DFT results

Measurements on Ge (Fd-3m) find a defect level above the valence band of 0.028 eV (for Ti, single acceptor 0/-, substitutional, corrected for Poole-Frenkel effect, DLTS). When substitutional titanium (Ti$_\text{Ge}$) in diamond-cubic Ge (Fd$\bar{3}$m) (net spin 0 μB at charge 0 and 1 μB at charge -1) is calculated with DD-r²SCAN, the (0/−1) defect level above the top of the valence band is 0.43 eV and the (0/−1) defect level below the bottom of the conduction band is 0.28 eV.
We ran rev-vdW-DF2//r²SCAN+rVV10 on tricarbonyl(trimethylenemethane)ruthenium adsorbed on a full inhibitor layer of (dimethylamino)trimethylsilane (bound by SiMe3(NMe2) → SiC5H14N* + ½ H2; 0.9 per nm²) on bare NiSi(010) slab cut from the Pnma cell with b as its shortest edge (1.13 nm² cell) (remark: not checked against measurements; the slab has a lower form) and found that its adsorption energy of the intact molecule, negative when bound is -0.80 eV.
We ran HSE06+rVV10 on r²SCAN+rVV10 geometries on isolated Cu atom on suspended pristine single-layer h-BN (remark: the same calculation in r2SCAN+rVV10 missed its lab check) and found that its maximum binding energy over all sites, relative to the free atom (positive = bound) is 0.26 eV and its transition-state energy for penetration relative to the free atom is 6.70 eV.
We ran LAK on r²SCAN geometries on a Ga atom (bonded to 5 O; 3.88 Å from the defect) at an O vacancy (charge 0; the missing O was bonded to 2 In and 1 Zn; nearest metals In at 2.0 Å, Zn at 2.1 Å, In at 2.6 Å, In at 2.7 Å and Ga at 3.4 Å) in a-InGaZnO (In:Ga:Zn = 3:1:1) (remark: such values missed their lab check; a learned potential made the glass; it may ionize in a larger cell) and found that its ⁷¹Ga NMR quadrupolar coupling parameter C_Q is 14.9 MHz.
When RuO4 adsorbed on a full inhibitor layer of methanesulfonic acid (bound by MeSO3H + NH2* → CH3SO3* + NH3; 3.4 per nm²) on amorphous Si3N4 with 4.3 NH2 and 4.3 NH per nm² (1.16 nm² cell, gas at 10 Pa) is calculated with transition-state theory on optB88-vdW//r²SCAN+rVV10 (remark: not checked against measurements; one patch of a glass that a learned potential made; the slab has a lower form; with estimated vibrations), the lg θ$_{eq}$ for molecular adsorption at 250 °C, with no reactions considered is -6.3.
We ran RPBE//rev-vdW-DF2 on adsorbed CH$_{2}$ on the Si-terminated (011) surface of MnP-type RhSi (axis convention b < a < c) (remark: the same calculation in rev-vdW-DF2 missed its lab check) and found that its E$_{f}$ (vs. CH$_{4}$(g), H$_{2}$(g)) is 1.33 eV.
When an In atom (bonded to 5 O; 3.58 Å from the defect) at an O vacancy (charge +2; the missing O was bonded to 2 In and 2 Zn; nearest metals Zn at 1.9 Å, In at 2.2 Å, In at 2.3 Å, Zn at 2.5 Å and In at 3.6 Å) in a-InGaZnO (In:Ga:Zn = 3:1:2) is calculated with HSE06 on r²SCAN geometries (remark: such values missed their lab check, which had only other elements; a learned potential made the glass), the ¹¹⁵In quadrupolar coupling constant C_Q is 274 MHz.
We ran r2SCAN on GaN (P63mc) with Te on 2.08% of the N sites (9.2×10²⁰ cm⁻³) (periodic array of neutral dopants, at the undoped r2SCAN lattice, no spin-orbit coupling) (remark: not checked against measurements) and found that its E$_{F}$ − E$_{C}$ is 1.135 eV.
We ran LDA on Si-doped antipolar orthorhombic Pbca HfO$_{2}$ with 9.38% of the cation sites occupied by Si (stress-free, one quasi-random Hf29Si3O64 cell) (remark: not checked against measurements) and found that its calculated bandgap energy (counting any defect levels) is 3.77 eV.
When vanadium (V, which isn't a vacancy) on Si's site in α-quartz SiO2 (P3221) (charge 0, spin 1/2, about C2 symmetry, nucleus: O with 2 Si at 1.61 to 1.62 Å, 3.55 Å from the atom with the most spin, mean of 2 alike) is calculated with HSE06, the ¹⁷O principal hyperfine coupling constant (smallest in magnitude) is -0.52 MHz, the intermediate-magnitude principal value of the ¹⁷O hyperfine tensor is -0.60 MHz, the ¹⁷O A-tensor eigenvalue of largest magnitude is -1.42 MHz and the core correction A$_{1c}$ to the ¹⁷O Fermi-contact hyperfine coupling is 0.03 MHz.
We ran DD-r²SCAN on O on P's site next to O on P's site in zinc-blende InP (F-43m) (in its lowest form at each charge) and found that its defect relaxation volume for q = 0 is -35.4 Å^3, its minimum dE_f/dε over defect orientations for biaxial tensile strain in the (001) plane, charge state 0 is 127 meV/%, its biaxial strain coefficient of the defect formation energy ((001) plane, tensile positive), highest value over all orientations, charge state 0 is 151 meV/%, its dE_f/dε for uniaxial stress ∥ [110] (ε > 0 in tension, q = 0, min. over orientations) is 3 meV/% and its strain derivative of the defect formation energy for uniaxial stress along [110] (tensile strain positive), charge state 0, maximum over defect orientations is 123 meV/%.
We ran ωB97M-V//ωB97X-D3(BJ) on the gas-phase dissociation Ru(Me-amd)(CO)2 → Ru(CO)2 + Me-amd (Me-amd: N,N'-dimethylacetamidinato) (remark: not checked against measurements) and found that its bond strength (BDE, 0 K) is 4.01 eV.
We ran rev-vdW-DF2 on the reaction MoF3* → MoF2* + F* on Mo(110) (remark: this method missed its lab check) and found that its transition-state energy relative to the adsorbed reactant is 0.35 eV.
When SiCl3CH3 adsorbed on Si-terminated TaSi2(10-12) is calculated with r²SCAN+rVV10//rev-vdW-DF2 (remark: the same calculation in rev-vdW-DF2 missed its lab check), the adsorption energy E$_{ads}$ (negative = bound) is -0.44 eV and the formation energy referenced to gas-phase CH$_{4}$, SiH$_{4}$, HCl and H$_{2}$ is -2.93 eV.
We ran PBEsol ΔSCF on r²SCAN+rVV10 geometries on a surface W atom (bonded to H and 10 W, and to P of the adsorbate; level with the adsorbate-free surface's top heavy atom; one of 2 alike) beside reacted PH3 (split into HP (on W) and 2 × H (on W)) on bare W(110) (coverage 0.88 per nm²) (remark: its lab check passed, but had no case like this; other products may be lower) and found that its W 4f7/2 core-level binding energy relative to E$_{F}$ (calibrated against one experimental peak) is 31.22 eV and its W 4f7/2 binding energy shift relative to the substrate peak is -0.17 eV.
We ran optB88-vdW//rev-vdW-DF2 on the reaction NH* → H* + N* on Ru(10-15) (remark: not checked against measurements) and found that its reaction energy with each species adsorbed separately is -0.27 eV.